Crystal  Space group  Case  Functional  Remark  Relaxation volume (charge -1, Fermi level at the valence band top) [Å³]  Relaxation volume (charge -1, Fermi level at the conduction band bottom) [Å³]  Slope of the formation energy with tensile biaxial strain in the (001) plane (charge -1, Fermi level at the valence band top) [meV/%]  Slope of the formation energy with tensile strain under uniaxial stress along [110] (charge -1, Fermi level at the valence band top) [meV/%]
3C-silicon carbide  F-43m  nickel substitutional on silicon, most stable geometry for each charge state  DFT (r2SCAN)  not checked against measurements  2.8  3.2  -53  -28